Formula; System; Functional; Remark; Result
free pair of neutral germanium and tantalum atoms; lowest electronic state found, relative to the separate atoms; scalar-relativistic MP2; "not checked against measurements; lacks spin-orbit coupling, which matters here"; "V(r = 1.6 Å) 9.686 eV; V(r = 1.8 Å) 1.449 eV; V(r = 2 Å) -1.873 eV; V(r = 2.2 Å) -2.997 eV"
free pair of neutral copper and lanthanum atoms; lowest electronic state found, relative to the separate atoms; scalar-relativistic r2SCAN; "not checked against measurements; r2SCAN's free La atom has a configuration that isn't the lowest in CCSD(T)"; "V(r = 1.6 Å) 7.950 eV; V(r = 1.8 Å) 1.844 eV; V(r = 2 Å) -0.648 eV; V(r = 2.2 Å) -1.674 eV"
free pair of neutral sulfur and molybdenum atoms; lowest electronic state found, relative to the separate atoms; scalar-relativistic ωB97M-V; not checked against measurements; "V(r = 1.8 Å) -1.834 eV; V(r = 2 Å) -3.465 eV"
free pair of neutral neon and zirconium atoms; lowest electronic state found, relative to the separate atoms; scalar-relativistic MP2; not checked against measurements; "V(r = 0.3 Å) 3127.9 eV; V(r = 0.35 Å) 2130.2 eV; V(r = 0.4 Å) 1509.9 eV; V(r = 0.45 Å) 1107.2 eV; V(r = 0.5 Å) 830.3 eV; V(r = 0.6 Å) 472.1 eV"
free pair of neutral arsenic and palladium atoms; lowest electronic state found, relative to the separate atoms; scalar-relativistic ωB97M-V; not checked against measurements; "V(r = 1.3 Å) 39.36 eV; V(r = 1.4 Å) 23.84 eV; V(r = 1.5 Å) 14.07 eV; V(r = 1.6 Å) 7.882 eV; V(r = 1.8 Å) 1.521 eV; V(r = 2 Å) -0.829 eV"
free pair of neutral selenium and cadmium atoms; lowest electronic state found, relative to the separate atoms; scalar-relativistic r2SCAN; not checked against measurements; "V(r = 0.7 Å) 790.1 eV; V(r = 0.8 Å) 486.5 eV; V(r = 0.9 Å) 297.4 eV; V(r = 1 Å) 181.8 eV; V(r = 1.1 Å) 112.8 eV; V(r = 1.2 Å) 71.11 eV"
free pair of neutral iodine and platinum atoms; lowest electronic state found, relative to the separate atoms; scalar-relativistic LDA; not checked against measurements; "V(r = 0.4 Å) 8781.4 eV; V(r = 0.45 Å) 6118.2 eV; V(r = 0.5 Å) 4416.9 eV; V(r = 0.6 Å) 2466.3 eV; V(r = 0.7 Å) 1421.7 eV; V(r = 0.8 Å) 845.9 eV"
free pair of neutral sodium and silicon atoms; lowest electronic state found, relative to the separate atoms; scalar-relativistic CCSD(T); not checked against measurements; "V(r = 0.8 Å) 94.65 eV; V(r = 0.9 Å) 58.69 eV; V(r = 1 Å) 38.12 eV; V(r = 1.1 Å) 25.90 eV; V(r = 1.2 Å) 18.30 eV; V(r = 1.3 Å) 13.29 eV"
single gas-phase pair of neutral Cs atoms; lowest electronic state found, relative to the separate atoms; scalar-relativistic MP2; not checked against measurements; V(r = 4 Å) -0.061 eV
an isolated pair of neutral Ca and Ir atoms; lowest electronic state found, relative to the separate atoms; scalar-relativistic CCSD(T); "not checked against measurements; lacks spin-orbit coupling, which matters here"; "V(r = 1.6 Å) 5.304 eV; V(r = 1.8 Å) 0.580 eV; V(r = 2 Å) -1.071 eV"
free pair of neutral nickel and yttrium atoms; lowest electronic state found, relative to the separate atoms; scalar-relativistic MP2; "not checked against measurements; far from CCSD(T), as second order isn't enough"; "V(r = 1.3 Å) 18.75 eV; V(r = 1.4 Å) 8.760 eV; V(r = 1.5 Å) 2.632 eV; V(r = 1.6 Å) -1.071 eV; V(r = 1.8 Å) -4.562 eV; V(r = 2 Å) -5.775 eV"
an isolated pair of neutral Cr and Ru atoms; lowest electronic state found, relative to the separate atoms; scalar-relativistic r2SCAN; not checked against measurements; "V(r = 1.2 Å) 32.44 eV; V(r = 1.3 Å) 17.13 eV; V(r = 1.4 Å) 8.060 eV; V(r = 1.5 Å) 2.963 eV; V(r = 1.6 Å) 0.285 eV; V(r = 1.8 Å) -1.397 eV"
free pair of neutral lithium and calcium atoms; lowest electronic state found, relative to the separate atoms; scalar-relativistic CCSD(T); not checked against measurements; "V(r = 0.7 Å) 80.58 eV; V(r = 0.8 Å) 55.55 eV; V(r = 0.9 Å) 38.22 eV; V(r = 1 Å) 26.23 eV; V(r = 1.1 Å) 18.19 eV; V(r = 1.2 Å) 12.89 eV"
free pair of neutral technetium and lutetium atoms; lowest electronic state found, relative to the separate atoms; scalar-relativistic MP2; "not checked against measurements; far from CCSD(T), as second order isn't enough"; "V(r = 1.3 Å) 38.95 eV; V(r = 1.4 Å) 20.93 eV; V(r = 1.5 Å) 9.933 eV; V(r = 1.6 Å) 3.415 eV"
free pair of neutral osmium and lead atoms; lowest electronic state found, relative to the separate atoms; scalar-relativistic CCSD(T); "not checked against measurements; lacks spin-orbit coupling, which matters here"; "V(r = 1.2 Å) 152.6 eV; V(r = 1.3 Å) 99.51 eV; V(r = 1.4 Å) 64.87 eV; V(r = 1.5 Å) 42.19 eV; V(r = 1.6 Å) 27.31 eV; V(r = 1.8 Å) 9.979 eV"
free pair of neutral nitrogen and tellurium atoms; lowest electronic state found, relative to the separate atoms; scalar-relativistic ωB97M-V; not checked against measurements; "V(r = 1.6 Å) -1.130 eV; V(r = 1.8 Å) -2.567 eV"